hydroxylated (0001) slab of hexagonal La2O3 bearing 10.0 OH per square nanometer of surface, reaction O-H* + TaCl5 → O-TaCl4* + HCl (first ligand exchange), 1.20 nm² cell by rev-vdW-DF2//r²SCAN+rVV10 (remark: r2SCAN+rVV10 missed its lab check on barriers; a higher saddle may lie on the way; the saddle covers only a later part of the step; the saddle covers only part of the step; the saddle may be that of another motion) → reverse activation energy from the adsorbed products 0.06 eV
α-cristobalite SiO2 cut along the (101) plane and hydroxylated to 4.9 Q³ Si–OH groups per nm², etch step (*NH)2(*O)SiF + HF(g) + HF(g) → (*NH)2SiF2 + *OH + HF(g) (HF breaking the Si-O back bond, with a second HF as the proton's relay; NH in place of two of the site's O neighbours), 1.63 nm² cell by RPBE//r²SCAN+rVV10 (remark: r2SCAN+rVV10 missed its lab check on barriers; a higher saddle may lie on the way; the saddle covers only a later part of the step; the saddle covers only part of the step) → reverse activation energy relative to the adsorbed products 1.32 eV
otherwise H-covered Ge(001)-2×1, reaction SiH2CH3* + H* → SiH2* + CH4(g) (elimination from an adsorbed fragment; the group's CH3 leaves with the other site's H) at neighbouring atoms of two dimers in one row (Ge-SiH2CH3 and Ge-H), 2.56 nm² cell by RPBE//r²SCAN+rVV10 (remark: not checked against measurements; a lower path may exist; a spin crossing wasn't calculated; a state with two lone dangling bonds may have a lower, spin-polarized form; other bonds change too; the path's product lies well above the lowest) → reverse activation energy from the adsorbed products 1.55 eV
NH2/NH-terminated β-Si3N4(0001) (6.0 and 6.0 nm⁻², respectively), reaction Ta-N-H* + Si2Cl6 → Ta-N-Si(SiCl3)Cl2* + HCl (next cycle's ligand exchange; following N-H* + TaCl5 → N-TaCl4* + HCl and then N-TaCl4* + NH3 → N-TaCl3(NH2)* + HCl and then N-TaCl3(NH2)* + NH3 → N-TaCl2(NH2)2* + HCl and then N-TaCl2(NH2)2* + NH3 → N-TaCl(NH2)3* + HCl and then N-TaCl(NH2)3* + NH3 → N-Ta(NH2)4* + HCl; the grafted Ta is bonded to one NH of the surface; SiCl3 = trichlorosilyl), 1.50 nm² cell by HSE06-D3(BJ)//r²SCAN+rVV10 (remark: r2SCAN+rVV10 missed its lab check on barriers; a higher saddle may lie on the way; other bonds change too) → reverse activation energy relative to the adsorbed products 1.09 eV, overall barrier height including desorption, max(Ej − Ei) over all states i and later states j 1.17 eV
dimer-reconstructed Si(100)-(2×1) surface with each dimer atom capped by one Cl, etch step (*Ge)(*Si)(*SiCl)SiCl + Cl(g) → (*Si)(*SiCl)SiCl2 + *Ge• (Cl• breaking the Si-Ge back bond, from the Si side; Ge in place of one of the site's Si neighbours), 1.18 nm² cell by r²SCAN+rVV10 (remark: this method missed its lab check on barriers; its electronic state is in doubt; other bonds change too; semilocal DFT tends to lower or remove radicals' barriers; the etchant has already bound at the start; the path was followed in a higher electronic state; the saddle covers only part of the step; the saddle may be that of another motion) → energy barrier for the back reaction 1.37 eV
an O vacancy near the interface of monoclinic HfO2(001) on amorphous SiO2, 0.8 Å into the monoclinic HfO2 from interface 2, total charge 0, reaction: among the atoms of the O vacancy + H2, a step that forms Hf-H by HSE06 (remark: one path at one site in one model; a more direct path may be much lower; a doubtful saddle; no saddle lies above both ends; not checked against measurements) → barrier height for the reverse reaction 1.67 eV
near-interfacial V_O in a stack of nitrided SiO2 on the polar basal planes of 4H-SiC, 5.6 Å into the amorphous SiO2 from interface 1, the Si face, (0001), of 4H-SiC against nitrided SiO2, total charge 0, reaction: Si-Si + HF → Si-F + H-Si by r²SCAN+rVV10 (remark: one path at one site in one model; may include a change elsewhere in the stack; more than one step, with one saddle converged; not checked against measurements) → barrier height for the reverse reaction 4.08 eV
dangling bond of O3≡Si• type near the SiO2/Si0.75Ge0.25(001) interface (Si0.75Ge0.25 strained to Si), 3.6 Å into the amorphous SiO2 from interface 2, total charge 0, reaction: Si-H + NH3 → Si-NH2 + H2 by RPBE (remark: one path at one site in one model; the products have a lower arrangement; not checked against measurements) → barrier height for the reverse reaction 1.51 eV
clean monoclinic WO3(001) surface, etch step HF(g) → F (on 1 W) + H (on 1 O) (HF splitting its H-F bond, starting over W and O), 1.08 nm² cell by rev-vdW-DF2//r²SCAN+rVV10 (remark: not checked against measurements; the product is barely a minimum) → energy barrier for the back reaction 0.00 eV
fluorinated rutile TiO2(110), with 5.2 terminal F and 5.2 bridging F per nm², etch step *TiF + *O + HF(g) + H2O(g) → *TiF-F + *O-H + H2O(g) (HF splitting its H-F bond over TiF and O, with H2O as the proton's relay), 1.15 nm² cell by HSE06-D3(BJ)//r²SCAN+rVV10 (remark: not checked against measurements; a higher saddle may lie on the way; sensitive to the slab's thickness; the product is barely a minimum; the saddle covers only a later part of the step; the saddle covers only part of the step; the surface is metastable, as it has a lower form) → reverse activation energy from the adsorbed products 0.04 eV
a Ge dangling bond (backed by two Si and one Ge) near the interface of SiO2 on relaxed Si0.5Ge0.5(001), 0.5 Å into the Si0.5Ge0.5 from interface 2, total charge 0, reaction: Ge-H + HCl → Ge-Cl + H2 by HSE06 (remark: one path at one site in one model; not checked against measurements) → barrier height for the reverse reaction 1.14 eV
chlorinated monoclinic HfO2(-111), with 9.2 Cl per nm², ligand transfer Cl* + Hacac → acac* + HCl, which hands acac to a top Hf atom (originally bonded to 4 O and 3 Cl), 1.31 nm² cell by ωB97M-V//r²SCAN+rVV10 (remark: r2SCAN+rVV10 missed its lab check on barriers; a far lower form of the product probably exists; a higher saddle may lie on the way; a lower path may exist; includes the strain of a crowded layer) → reverse activation energy from the adsorbed products 0.95 eV